Calculated properties

Hf8C3N3 (Cm), Cm order with 50% unlike pairs by PBEsol => computed E$_g$ 0.00 eV
ZnGeCl$_6$ (R$\bar{3}$) by MACE-MPA-0 (machine-learned potential) => lowest Γ-point phonon frequency excluding acoustic modes (imaginary reported as negative) 49.00 cm⁻¹
HfZrN2 (C2/m), +3% uniaxial strain along [100] by PET-OMAD-S (machine-learned potential) => average volume per atom 11.7 A^3/atom
ordered Ba$_{0.8}$Sr$_{0.2}$ZrO$_3$ (Cmmm), +2.25% (001) biaxial strain by PBE => average volume per atom 15.5 A^3/atom
ordered Cd$_{0.5}$Zn$_{0.5}$Se (P3m1) by PBEsol => elastic stiffness c33 106.6 GPa, elastic stiffness c44 17.07 GPa
PbZrO3 (I4/m) by r²SCANh => computed direct band gap 3.514 eV
half-Heusler LuPtSb (F-43m) by PBEsol (remark: without LO-TO splitting) => highest Γ-point phonon frequency 148 cm⁻¹
GeHgO3 (R32, no. 155) by SevenNet-l3i5 (machine-learned potential) => elastic stiffness c44 26.52 GPa, Poisson's ratio from the Hill-averaged bulk and shear moduli 0.418, longitudinal sound speed in the polycrystalline material 4.460 km s⁻¹, transverse sound velocity v$_t$ of the polycrystalline aggregate 1.676 km s⁻¹, Θ$_D$ (elastic) 245.7 K
TaSn4S9Se (P3m1) by PBE+D3(BJ) => average volume per atom 22.0 A^3/atom
Si$_4$CGe$_3$ (Amm2), ε_[010] = -0.8%, uniaxial by r²SCAN (remark: doubtful) => density of states N(E) averaged over approximately E$_F$ ± 0.2 eV 0.096 states/eV per atom
ordered AlP$_{0.5}$As$_{0.5}$ (P$\bar{4}$m2), [110] axis strained by +2%, remaining dimensions unchanged by PBEsol => strain energy E$_s$ 3.066 meV per atom, longitudinal stress in uniaxial tension (+) or compression (−) 2.328 GPa
MoSeTe, 2D slab, uniaxial strain ε$_{xx}$ = -3%, x ∥ shortest lattice vector by PBE => mean nearest-neighbour distance 2.595 angstrom, vertical height h between the lowest and highest atoms 3.508 angstrom, minimum first-shell coordination distance d$_{min}$ of Se 2.540 angstrom, longest Se bond length in the first coordination shell 2.563 angstrom, transverse in-plane strain ε$_{trans}$ 0.622 %
Fe$_3$Pt$_2$Co$_3$ (P$\bar{4}$m2) by PBE => magnetic moment per atom 1.77 μ_B/atom
Fe$_3$TlSe$_3$ (P6$_3$/m) by PW91 => computed E$_g$ 0.00 eV
TlSe (P63/mmc), +0.5% biaxial strain in the (0001) plane by r²SCAN => density of states N(E) averaged over approximately E$_F$ ± 0.2 eV 0.512 states/eV per atom, average Fermi velocity 5.671 10⁵ m/s, strain energy E$_s$ 0.488 meV per atom, average in-plane stress (tensile positive) 0.213 GPa
Fe4CoNi (Amm2) by MEAM (force field) => bulk modulus B 190 GPa
Fe$_2$Co$_2$PdNi$_3$ (Pmm2) by EAM (force field) => bulk modulus B 152 GPa
LiIn$_2$Sn (Fm$\bar{3}$m) by rev-vdW-DF2 (remark: doubtful) => average Fermi velocity 6.473 10⁵ m/s
SnHgS$_2$ (P$\bar{6}$m2) by PBE0@PBE => computed direct band gap 1.550 eV
In3Cu5O4 (C2), -2% biaxial strain in the (001) plane by PBEsol => average volume per atom 16.0 A^3/atom
AgBiCl4, sheet, +4% uniaxial strain along a shortest lattice vector by PBEsol => electron affinity 4.87 eV
NbTa$_2$C$_3$ (P$\bar{3}$m1) by MACE-MPA-0 (machine-learned potential) => lowest Γ-point phonon frequency excluding acoustic modes (imaginary reported as negative) 89.77 cm⁻¹
Cd$_2$GaTaAs$_4$ (Pmm2) by PBEsol => heat of formation 0.03 eV atom⁻¹
K$_2$AuAlI$_6$ (P4/mmm), at a pressure of 4 GPa by WC => density of states N(E) averaged over approximately E$_F$ ± 0.2 eV 0.091 states/eV per atom